Calculated properties

* interstitial hydrogen near the interface between amorphous ZrO$_{2}$ and the underlying amorphous Al$_{2}$O$_{3}$, 0.3 Å into the amorphous Al2O3 from interface 2, bonded to 1 O at charge +1, bonded to 2 Zr at charge -1: HISS (remark: one site in one model; a metastable level in HSE06; the H stays a proton, with its electrons on the stack's own atoms; the same calculation in HSE06 missed its lab check) transition level above valence band of amorphous ZrO2 (0/-1) 2.92 eV
* short-circuited Ru(0001)/wurtzite Al$_{0.67}$Sc$_{0.33}$N(0001)/Ru(0001) capacitor, 8 cation planes thick, ordered alloy with zigzag chains of the rarer cation, hcp Ru strained to fit the film, abrupt single-domain model, with 1/3 N removed for each outermost cation at its top interface, polarized toward the top interface: r2SCAN+rVV10 (remark: not checked against measurements) out-of-plane zero-field polarization of the structure in the film's middle (counted from the layered hexagonal structure) 103.7 μC/cm², electric displacement field in the film's middle 102.2 μC/cm², out-of-plane strain in the film's middle (relative to the bulk at the same in-plane lattice) -0.1 %, mean out-of-plane polar cation-anion offset in the bulk 0.50 Å
* CO adsorbed on OH/H$_{2}$O-terminated AlN(0001), 3 OH and 1 H$_{2}$O per 4 top Al atoms, coverage 1.00 per nm², intact: ωB97M-V//r2SCAN+rVV10 (remark: not checked against measurements; the slab has an unscreened polarization field; the surface is metastable, as it has a lower form) adsorption energy (negative if bound) -0.15 eV
* monoclinic zirconium(IV) oxide, complex of a carbon substitutional on oxygen and a hydrogen interstitial, charge +3, on the O site with 3 Zr at 2.05 to 2.16 Å, atom: Zr with 6 O at 2.09 to 2.17 Å and 1 C at 2.24 Å, 2.2 Å from the defect: r2SCAN ΔSCF (remark: such values missed their lab check, which had only other elements) core-level Zr 3d binding-energy shift (relative to the perfect crystal) -0.10 eV, initial-state part of the Zr 3d shift (relative to the perfect crystal) 0.04 eV, final-state (screening) part of the Zr 3d shift (relative to the perfect crystal) -0.14 eV
* rutile germanium(IV) oxide, ruthenium substitutional on germanium, charge +1, spin 3/2, about D2h symmetry, nucleus: O with 3 Ge at 1.88 to 1.91 Å, 3.92 Å from the atom with the most spin, mean of 8 alike: HSE06 isotropic ¹⁷O hyperfine coupling a -0.47 MHz, axial ¹⁷O hyperfine coupling b (A∥ = a + 2b) -0.38 MHz, quadrupole coupling eQVzz/h of ¹⁷O 8.00 MHz, field-gradient asymmetry η 0.11, net spin on the atom (in its Voronoi cell) 0.004 electrons, net p spin on the atom (in its PAW sphere) 0.003 electrons
* CH$_{2}$CH$_{2}$OH on the hfac-covered Ru(0001) surface (1.3 hfac nm⁻²), 1.59 nm² cell, hfac: hexafluoroacetylacetonate: optB88-vdW//rev-vdW-DF2 (remark: the same calculation in rev-vdW-DF2 missed its lab check on clean surfaces; the clean surface's cell may differ in width) change in adsorption energy from the clean surface (positive if weaker) -0.46 eV
* gaseous WCl3(NH2), name: amidotrichlorotungsten: binary-encounter-Bethe (BEB) theory on G0W0 levels//ωB97X-D3(BJ) (remark: not checked against measurements) electron-impact ionization rate coefficient (Maxwellian electrons, kT = 2 eV) 6.4e-16 m³/s, electron-impact ionization rate coefficient (Maxwellian electrons, kT = 3 eV) 4.7e-15 m³/s, electron-impact ionization rate coefficient (Maxwellian electrons, kT = 5 eV) 2.8e-14 m³/s, electron-impact ionization rate coefficient (Maxwellian electrons, kT = 10 eV) 1.4e-13 m³/s
* amorphous In-Zn oxide (In:Zn = 5:1), O atom (bonded to 4 In at 2.12 to 2.40 Å), defect-free, quenched sample 7: LAK on r2SCAN geometries (remark: such values missed their lab check; a learned potential made the glass) quadrupole coupling C_Q of ¹⁷O 2.48 MHz
* a-InGaZnO$_{4}$ at a low density of 5.53 g/cm³, Zn atom (bonded to 4 O; 3.32 Å from the defect) at an O vacancy with one H 2.7 Å away (charge -1; as H on metal; the missing O was bonded to 1 Ga and 2 Zn; the metals nearest to the vacant site are Ga at 1.4 Å, Zn at 1.8 Å, Ga at 2.9 Å, Zn at 3.4 Å and Ga at 3.7 Å): LAK on r2SCAN geometries (remark: such values missed their lab check; a learned potential made the glass; metals trap two of the electrons, and in HSE06 such forms are almost never as stable as charge +1; the sign means little, as η is near 1) quadrupole coupling C_Q of ⁶⁷Zn 15.6 MHz
* cubic Sc2O3 in Ia-3, F on O's site next to Mg on Sc's site, charge 0, on the Sc site with 6 O at 2.12 Å: r2SCAN (remark: such values missed their lab check) initial-state O 1s binding-energy shift from the perfect crystal (one atom 2.1 Å from the defect's centre) -0.24 eV, initial-state O 1s binding-energy shift from the perfect crystal (one atom 2.2 Å from the defect's centre) -0.24 eV, initial-state O 1s binding-energy shift from the perfect crystal (mean over 2 atoms 2.5 Å from the defect's centre) -0.34 eV, initial-state O 1s binding-energy shift from the perfect crystal (one atom 3.1 Å from the defect's centre) -0.34 eV, initial-state O 1s binding-energy shift from the perfect crystal (mean over 2 atoms 3.2 Å from the defect's centre) 0.12 eV, initial-state O 1s binding-energy shift from the perfect crystal (one atom 3.5 Å from the defect's centre, the lower in value of 2 sorts there) 0.04 eV
* amorphous oxide of In and Ga in the atomic ratio 1:5, Ga atom (bonded to 4 O; 3.98 Å from the defect) at an O vacancy holding one H (charge -1; as H on metal; the missing O was bonded to 1 In and 2 Ga; nearest metals Ga at 1.8 Å, In at 2.1 Å, Ga at 2.1 Å, Ga at 3.4 Å and Ga at 3.6 Å): HSE06 on r2SCAN geometries (remark: such values missed their lab check; a learned potential made the glass; metals trap two of the electrons, and in HSE06 such forms are almost never as stable as charge +1; the sign means little, as η is near 1) quadrupole coupling C_Q of ⁷¹Ga 18.5 MHz
* fluorinated monoclinic HfO2(-111), with 18.3 F per nm², surface Hf atom (bonded to 3 F and 4 O, and to O of the adsorbate; 2.7 Å below the adsorbate-free surface's top heavy atom) beside adsorbed atomic O, coverage 0.76 per nm²: HSE06 ΔSCF on r2SCAN+rVV10 geometries (remark: its lab check passed, but had no case like this; the surface is metastable, as it has a lower form; a bond of the surface opens; less sure for a transition metal in a compound) core-level Hf 4f7/2 binding-energy shift (relative to the substrate's own line) 0.86 eV